{"compound": "reaction Ru(C2H5)Cp(CO)2* + O* → Ru(CH3CH)Cp(CO)2* + OH* on Ru(0001) precovered with 7.5 O per nm²", "system": "slab area 1.59 × 10⁻¹⁴ cm² per cell", "method": "harmonic transition-state theory on optB88-vdW//rev-vdW-DF2", "remark": "the same calculation in rev-vdW-DF2 missed its lab check on clean surfaces' barriers; an adsorbed state may be short-lived; may be too fast, as any rise to the separated fragments isn't counted", "log10 of the forward rate constant in s⁻¹ at 200 °C, per site at unit coverages": 1.6, "log10 of the forward rate constant in s⁻¹ at 300 °C, per site at unit coverages": 3.6, "log10 of the forward rate constant in s⁻¹ at 400 °C, per site at unit coverages": 4.9}
{"compound": "H-transfer step from adsorbed SiH2Cl to the Mo(110) surface, SiH2Cl* → SiHCl* + H*", "method": "harmonic transition-state theory on r2SCAN+rVV10//rev-vdW-DF2", "remark": "the same calculation in rev-vdW-DF2 missed its lab check on barriers", "log10(k_f/s⁻¹) at 200 °C": 11.6, "log10(k_f/s⁻¹) at 300 °C": 11.8, "log10(k_f/s⁻¹) at 400 °C": 12.0, "300 °C reverse rate constant per site at unit coverages, log10(k/s⁻¹)": 7.9}
{"compound": "H-transfer step from adsorbed RhHF5 to the Rh(111) surface, RhHF5* → RhF5* + H*", "method": "harmonic transition-state theory on r2SCAN+rVV10//rev-vdW-DF2", "remark": "the same calculation in rev-vdW-DF2 missed its lab check on barriers; the slab's lower magnetic state isn't used", "log10(k_f/s⁻¹) at 200 °C": 12.9, "log10(k_f/s⁻¹) at 300 °C": 12.9, "log10(k_f/s⁻¹) at 400 °C": 12.9, "300 °C reverse rate constant per site at unit coverages, log10(k/s⁻¹)": 4.9}